r2SCAN gives Al2O7Si2 in P-31m, #162 a bulk modulus K of 183 GPa. PBEsol predicts that KLaTh2Te4 in R-3m has a bulk modulus K of 45 GPa. r2SCAN predicts that HfO6Sn2 in P4_2/mnm, #136 has a bulk modulus K of 214 GPa. r2SCAN+U gives Ba2NiO6Pt in Fm-3m, #225 a bulk modulus K of 140 GPa. r2SCAN+U gives Bi7LiNi3O24Se in P2, #3 a bulk modulus K of 141 GPa. r2SCAN predicts that sillenite-type Bi12GaO20 has a bulk modulus K of 60 GPa. r2SCAN+rVV10 predicts that Cl4Cs5Hg in P4/mmm, #123 has a bulk modulus K of 18 GPa. r2SCAN+U gives BiFe(BO3)2 in R-3 a bulk modulus K of 159 GPa. r2SCAN+rVV10 predicts that RbSrAuTe in P4/mmm has a bulk modulus K of 25 GPa. r2SCAN gives RbLiO in Pnma a bulk modulus K of 35 GPa. r2SCAN predicts that Bi4CsGaTa13 in P4mm, #99 has a bulk modulus K of 58 GPa. r2SCAN gives Sc9Ti3N13 in R3 a bulk modulus K of 191 GPa. r2SCAN+rVV10 predicts that CsHfNa2O4Rb in Ima2, #46 has a bulk modulus K of 36 GPa. r2SCAN+rVV10 gives B16CdMg3 in Pm, #6 a bulk modulus K of 168 GPa. r2SCAN+rVV10 predicts that Al16MnVW6Zn8 in Pm, #6 has a bulk modulus K of 153 GPa. r2SCAN predicts that BSi3Ti5 in P6_3/mcm, #193 has a bulk modulus K of 160 GPa.